Formula	Case	Theory	Remark	Thermodynamically stable charge state with the Fermi level at the Si valence band maximum [e]	Stable charge state at the Si CBM [e]
B on Si's site near the interface of SiO2 on Si(001) (model 3)	3.5 Å from interface 1 on the Si side	HISS	one site in one model; shallow levels aren't counted	0.00	-1
Si4O5N2 on (001) silicon	Si dangling bond (backed by three Si, a model of the Pb1 centre) with added S near the interface, 1.1 Å from interface 2 on the Si side	HSE06 hybrid DFT	one site in one model; shallow levels aren't counted; a lower structure may be missing; the passivant also bonds to other atoms	1	-1
O vacancy with added 2 H near the interface of La-doped HfO2/SiO2 on Si(001)	0.2 Å into amorphous HfO2 from interface 2, the first SiO2/HfO2 interface	TASK	one site in one model; shallow levels aren't counted	2	0.00
interstitial H near the interface of Si2N2O on Si(001)	0.5 Å into the Si from interface 1, bonded to 1 Si at charge +1, bonded to 1 Si at charge -1	TASK	one site in one model; shallow levels aren't counted; includes a wider rearrangement of the stack	1	-1
Si monovacancy near the interface between HfO2 and Si(001)	8.5 Å into the Si from interface 2, the lower (001) face of Si against HfO2, at a site bonded to 4 Si	TASK	one site in one model; shallow levels aren't counted; a nearby site is lower; a lower state of another sort isn't counted	0.00	-2